According to r2SCAN+rVV10, wurtzite AlN with Zn on 16.7% of the cation sites and Zr on 16.7% of the cation sites ((0001) film at +2% biaxial strain, one quasi-random Al32Zn8Zr8N48 cell) has a mean Born effective charge of Al, ⊥ c of 2.65 e, a mean BEC of Al along c of 2.81 e, a mean Born effective charge of Zn, ⊥ c of 1.88 e, a mean BEC of Zn along c of 1.99 e, a mean Born effective charge of Zr, ⊥ c of 3.89 e and a mean BEC of Zr along c of 4.43 e.
According to r2SCAN+rVV10, wurtzite Al0.75Sc0.25N with 12.5% La on the cation sublattice (stress-free, one quasi-random Al30Sc12La6N48 cell) has a mean Born effective charge of Al, ⊥ c of 2.65 e, a mean BEC of Al along c of 2.77 e, a mean Born effective charge of La, ⊥ c of 3.79 e, a mean BEC of La along c of 3.91 e, a mean Born effective charge of Sc, ⊥ c of 3.10 e and a mean BEC of Sc along c of 3.35 e.
According to r2SCAN+rVV10, wurtzite AlN with 16.7% Y on the cation sublattice ((0001) film at +1% biaxial strain, one quasi-random Al40Y8N48 cell) has a mean Born effective charge of Al, ⊥ c of 2.58 e, a mean BEC of Al along c of 2.71 e, a mean Born effective charge of Y, ⊥ c of 3.19 e, a mean BEC of Y along c of 3.43 e, a mean Born effective charge of N, ⊥ c of -2.68 e and a mean BEC of N along c of -2.83 e.
According to r2SCAN+rVV10, AlN (wurtzite), Mg content 4.17% and Ta content 2.08% of cation sites (stress-free, one quasi-random Al45Mg2TaN48 cell) has a mean Born effective charge of Al, ⊥ c of 2.55 e, a mean BEC of Al along c of 2.70 e, a mean Born effective charge of Mg, ⊥ c of 1.82 e, a mean BEC of Mg along c of 1.95 e, a mean Born effective charge of Ta, ⊥ c of 3.65 e and a mean BEC of Ta along c of 4.35 e.
According to r2SCAN+rVV10, AlN (wurtzite), Li content 8.33% and Ti content 16.7% of cation sites (stress-free, one quasi-random Al36Ti8Li4N48 cell) has a mean Born effective charge of Al, ⊥ c of 2.65 e, a mean BEC of Al along c of 2.79 e, a mean Born effective charge of Ti, ⊥ c of 3.49 e, a mean BEC of Ti along c of 3.80 e, a mean Born effective charge of Li, ⊥ c of 0.89 e and a mean BEC of Li along c of 1.05 e.
At the r2SCAN+rVV10 level, polar Pca2₁ Hf0.5Zr0.5O2 containing Al on 6.25% of cation sites together with compensating O-site vacancies on 1.56% of O sites (stress-free, one quasi-random Hf15Zr15Al2O63 cell) shows a ⟨Z*⟩ of Al of 3.36 e, a ⟨Z*⟩ of Hf of 5.20 e, a ⟨Z*⟩ of Zr of 5.28 e and a ⟨Z*⟩ of O of -2.60 e.
At the r2SCAN+rVV10 level, wurtzite Al0.75Sc0.25N with Zn on 6.25% of the cation sites and compensating vacancies on 2.08% of the N sites (stress-free, one quasi-random Al33Sc12Zn3N47 cell) shows a mean Born effective charge of Al, ⊥ c of 2.58 e, a mean BEC of Al along c of 2.72 e, a mean Born effective charge of Sc, ⊥ c of 2.99 e, a mean BEC of Sc along c of 3.20 e, a mean Born effective charge of Zn, ⊥ c of 1.77 e and a mean BEC of Zn along c of 1.63 e.
At the r2SCAN+rVV10 level, wurtzite Al0.67Sc0.33N with 16.7% Ga on the cation sublattice ((0001) film at 0% biaxial strain, one quasi-random Al24Sc16Ga8N48 cell) shows a mean Born effective charge of Al, ⊥ c of 2.65 e, a mean BEC of Al along c of 2.73 e, a mean Born effective charge of Sc, ⊥ c of 3.01 e, a mean BEC of Sc along c of 3.27 e, a mean Born effective charge of Ga, ⊥ c of 2.66 e and a mean BEC of Ga along c of 2.86 e.
At the r2SCAN+rVV10 level, wurtzite AlN with Zn on 8.33% of the cation sites and Ti on 8.33% of the cation sites ((0001) film at 0% biaxial strain, one quasi-random Al40Zn4Ti4N48 cell) shows a mean Born effective charge of Al, ⊥ c of 2.60 e, a mean BEC of Al along c of 2.75 e, a mean Born effective charge of Zn, ⊥ c of 1.77 e, a mean BEC of Zn along c of 2.06 e, a mean Born effective charge of Ti, ⊥ c of 3.39 e and a mean BEC of Ti along c of 4.08 e.
At the r2SCAN+rVV10 level, tetragonal (P42/nmc) ZrO2 with Al on 6.25% of the cation sites and compensating vacancies on 1.56% of the O sites (clamped to the polar phase's (111) plane at 0% biaxial strain, in its own lowest orientation, one quasi-random Zr30Al2O63 cell) shows a ⟨Z*⟩ of Al of 3.24 e, a ⟨Z*⟩ of Zr of 5.35 e and a ⟨Z*⟩ of O of -2.65 e.
According to r2SCAN+rVV10, wurtzite AlN with Zr on 6.25% of the cation sites and compensating vacancies on 2.08% of the cation sites ((0001) film at +1% biaxial strain, one quasi-random Al44Zr3N48 cell) has a mean Born effective charge of Al, ⊥ c of 2.57 e, a mean BEC of Al along c of 2.75 e, a mean Born effective charge of Zr, ⊥ c of 3.71 e, a mean BEC of Zr along c of 4.27 e, a mean Born effective charge of N, ⊥ c of -2.59 e and a mean BEC of N along c of -2.79 e.
According to r2SCAN+rVV10, AlN (wurtzite), Sr content 8.33% and Hf content 8.33% of cation sites (stress-free, one quasi-random Al40Sr4Hf4N48 cell) has a mean Born effective charge of Al, ⊥ c of 2.58 e, a mean BEC of Al along c of 2.72 e, a mean Born effective charge of Sr, ⊥ c of 2.30 e, a mean BEC of Sr along c of 2.42 e, a mean Born effective charge of Hf, ⊥ c of 3.60 e and a mean BEC of Hf along c of 4.09 e.